Ba2 O6 Pb1 Ti1 (Amm2, orthorhombic), (001) plane strained biaxially by +1.5%; r²SCAN; volume 14.9 A^3/atom
O8 Sc1 Ta2 Y1 (P2, monoclinic), (001) plane strained biaxially by +0.5%; LDA; volume 11.3 A^3/atom